With r²SCAN+rVV10, we obtain for AlMe2Cl adsorbed on bare 4H-SiC(11-20) (molecular adsorption, coverage 0.93 nm⁻²) (remark: this method missed its lab check) an adsorption energy (against half a free [AlMe2Cl]2 molecule) of -2.73 eV.
With r²SCAN-D4//ωB97X-D3(BJ), we obtain for the gas-phase ion-pair formation e⁻ + SiCpMe3 → SiMe3⁺ + Cp⁻ + e⁻ (remark: not checked against measurements) a thermochemical threshold energy at 0 K of 7.57 eV.
With r2SCAN meta-GGA, we obtain for a Zn atom (bonded to 4 O; 3.23 Å from the defect) at an O vacancy holding one H (charge -1; as H on metal; the missing O was bonded to 2 In and 1 Ga; nearest metals Ga at 1.8 Å, In at 1.8 Å, In at 2.0 Å, Ga at 3.2 Å and Ga at 3.2 Å) in amorphous oxide with a metal composition of In:Ga:Zn = 1:3:2 (remark: not checked against measurements; a learned potential made the glass; it may ionize in a larger cell; metals trap two of the electrons, and in HSE06 such forms are almost never as stable as charge +1; without the cell's charged background, about 0.2 eV higher per unit of positive charge; with the core hole its sign may differ) an initial-state Zn 1s binding-energy shift (relative to its element's mean in the defect-free film) of 0.17 eV and an initial-state Zn 1s binding-energy shift (relative to the same atom without the defect) of 0.01 eV.
Calculations on a Si atom (in H6NSi3; bonded to 2 H and N, and to O of the surface; one of 2 alike) of reacted trisilylamine (split into H6NSi3 (on Mo and O) and 3 × H (on Mo)) on Mo(110), with half a layer of O in threefold hollows (2×1) (coverage 0.89 per nm²) with PBEsol ΔSCF on r²SCAN+rVV10 geometries (remark: its lab check passed, but had no case like this; other products may be lower) yield a core-level Si 2p3/2 binding energy (from the Fermi level, calibrated to one measured line) of 101.53 eV.
Calculations on gaseous Mo(NMe2)2 (name: bis(dimethylamido)molybdenum) with binary-encounter-Bethe (BEB) theory on Hartree-Fock orbitals with an ωB97M-V threshold (remark: not checked against measurements; Hartree-Fock's electronic state may differ from DFT's) yield a total electron-impact ionization cross section at 8 eV of 0.274 Å², a total electron-impact ionization cross section at 10 eV of 0.901 Å², a total electron-impact ionization cross section at 12 eV of 1.97 Å², a total electron-impact ionization cross section at 15 eV of 3.99 Å², a total electron-impact ionization cross section at 20 eV of 8.36 Å² and a total electron-impact ionization cross section at 30 eV of 14.7 Å².
With rev-vdW-DF2, we obtain for the Co/Si-terminated CoSi$_2$(110) slab with Al substituted for one of its top-layer Si atoms (remark: this method missed its lab check on pure metals) a substitution energy (Al taken from solid Al, Si returned to solid Si) of -0.03 eV and a segregation energy (from the like site 3.8 Å deep, negative if this site is favored) of -0.06 eV.
With HSE06 on r²SCAN+rVV10 geometries, we obtain for a slab model of the orthorhombic Pca21 Hf$_{0.5}$Zr$_{0.5}$O$_2$ (100) surface (free-standing, 5 cation layers) (adsorbate-free, polar along c, Hf and Zr ordered in alternate layers) (remark: not checked against measurements) a surface energy (mean of both faces) of 1.43 J/m², an energy relative to the bulk monoclinic (P21/c) phase of 523.0 meV per cation, an energy of the crystal that it was cut from relative to the bulk monoclinic (P21/c) phase of 66.5 meV per cation and a vacuum level at the polarization's positive face minus that at its negative face of -0.12 eV.
With r2SCAN meta-GGA, we obtain for an O atom (bonded to 4 Zn; 3.55 Å from the defect) at interstitial H (charge -1; as a hydroxyl; nearest metals Zn at 2.5 Å, Zn at 2.6 Å, Zn at 2.7 Å, Zn at 3.0 Å and Zn at 3.0 Å) in amorphous Ga-Zn oxide (Ga:Zn = 1:5) (remark: not checked against measurements; a learned potential made the glass; it may ionize in a larger cell; metals trap two of the electrons, and in HSE06 such forms are almost never as stable as charge +1; without the cell's charged background, about 0.2 eV higher per unit of positive charge; with the core hole its sign may differ) an initial-state O 1s binding-energy shift (relative to its element's mean in the defect-free film) of -0.03 eV and an initial-state O 1s binding-energy shift (relative to the same atom without the defect) of 0.18 eV.
With a collision-limit estimate on PBE0-D3(BJ), we obtain for the gas-phase reaction PH2(OMe) → PH2 + OMe (remark: not checked against measurements) a log10 of an upper bound on the high-pressure rate constant in s⁻¹ (200 °C) of -15.8, a log10 of an upper bound on the high-pressure rate constant in s⁻¹ (300 °C) of -9.8 and a log10 of an upper bound on the high-pressure rate constant in s⁻¹ (400 °C) of -5.7.
Calculations on the etch step (*Si)2(*SiBr)SiBr → the surface without it + SiBr2(g) (SiBr2 leaving, with its neighbour's Br) on Si(100)-(2×1), with one Br on each dimer atom (1.18 nm² cell) with r²SCAN+rVV10 (remark: this method missed its lab check on desorption; for the first to leave a perfect terrace; other bonds change too) yield a reaction energy (to the separated products) of 5.60 eV.
With HSE06 ΔSCF on r²SCAN geometries, we obtain for the nearest metal to an H on metal at an O vacancy holding one H (charge -1; with two electrons trapped on metals) in amorphous InGaO_x (In/Ga = 1/5) (remark: not checked against measurements; a learned potential made the glass; without the cell's charged background, about 0.2 eV higher per unit of positive charge; some sites include a lasting rearrangement of the glass; most sites are probably less stable than at charge +1) a core-level Ga 2p binding-energy shift (relative to its element's mean in the defect-free film, mean over 6 sites where that is Ga) of -0.15 eV, a core-level Ga 2p binding-energy shift (relative to its element's mean in the defect-free film, lowest of 6 sites where that is Ga) of -0.39 eV and a core-level Ga 2p binding-energy shift (relative to its element's mean in the defect-free film, highest of 6 sites where that is Ga) of 0.13 eV.
Calculations on Ni substituting for Hf (NiHf) in m-hafnium(IV) oxide (charge-state-specific ground-state geometry) with HSE06 hybrid DFT (remark: the supercell may bias an open shell's anisotropy; not checked against measurements) yield a slope of the formation energy with tensile biaxial strain in the (001) plane (charge -2, Fermi level at the valence band top) of -47 meV/% and a slope of the formation energy with tensile strain under uniaxial stress along [100] (charge -2, Fermi level at the valence band top) of -86 meV/%.
Calculations on the aqueous half-reaction [MoO2Cl2(H2O)2] + H⁺ + e⁻ ⇌ [MoOCl2(OH)(H2O)2] with ωB97M-V/SMD//B3LYP-D4 with 12 explicit outer waters (remark: the method's mean absolute error on like measurements is 0.19 V) yield a standard reduction potential vs SHE of 0.70 V.
Calculations on the reaction Si2H6(g) → SiH3* + SiH3* (dissociative adsorption; the two halves go to neighbouring atoms of two dimers in one row) at whichever two nearby dimer atoms give the lowest path (bare Ge and bare Ge) on clean Si(001)-(2×1) capped with a single atomic layer of Ge (2.36 nm² surface cell) with transition-state theory on rev-vdW-DF2//r²SCAN+rVV10 (remark: r2SCAN+rVV10 missed its lab check on barriers; a lower path may exist) yield a log10 of the rate of crossing the barrier in s⁻¹ (from the gas at 1 Torr, per free site, 400 °C) of -2.3, a log10 of the rate of crossing the barrier in s⁻¹ (from the gas at 1 Torr, per free site, 600 °C) of -1.4, a log10 of the rate of crossing the barrier in s⁻¹ (from the gas at 1 Torr, per free site, 800 °C) of -0.8, a log10 of the rate of crossing the barrier in s⁻¹ (from the gas at 1 Torr, per free site, 1000 °C) of -0.4, a log10 of the rate constant of crossing the barrier in s⁻¹ (from the adsorbed state, 400 °C) of 4.7 and a log10 of the rate constant of crossing the barrier in s⁻¹ (from the adsorbed state, 600 °C) of 6.3.
Calculations on the reaction Al(C2H5)2(MeCp)* → Al(C2H5)(MeCp)* + C2H5* on Al/Sc-terminated Al3Sc(111) with r²SCAN+rVV10//rev-vdW-DF2 (remark: this method puts whole depositions too far uphill) yield a reaction energy (each species adsorbed separately) of -0.15 eV.
Calculations on La on Si's site in Si2ON2 (Cmc21) with r²SCAN with HSE06 band edges (remark: the carriers may be the host's own; less sure for a partly filled d or f shell; a charge may not be stable; the host's gap may be too narrow; this method missed its lab check) yield a transition level above valence band (-1/-2) of 6.21 eV and a transition level below conduction band (-1/-2) of 0.40 eV.